Calculations on the 180° domain wall on (100) in polar orthorhombic (Pca21) HfO2 (with the tetragonal pattern reversed and the polar layers in register, strained across the polar axis by 0% along a and +3% along b) with LDA on r2SCAN+rVV10 geometries (remark: not checked against measurements) yield a wall energy of 301.4 mJ/m² and a domain-wall migration barrier for a one-step move of the whole wall, oxygen crossing the cation plane of 25.6 mJ/m². With DFT-PBEsol, we obtain for the head-to-tail 90° domain wall on the (011) plane in Pca21 ZrO2 (a twin that exchanges b and c, by the operation (a,c,-b)) (remark: not checked against measurements) a wall energy of 502.8 mJ/m², a barrier for the whole wall to move one step, with oxygen staying in its cation tetrahedron of 94.2 mJ/m² and a polarization change across the domain wall, O staying in its cation tetrahedron of 77.1 μC/cm².